First-principles data

With HSE06, we obtain for ordered PbTe0.25Se0.75 (Pm-3m, cubic) (remark: doubtful: it includes the strain energy of another functional's geometry) an energy relative to the composition-weighted average of PbSe and PbTe in their Fm-3m forms of 26.47 meV atom⁻¹.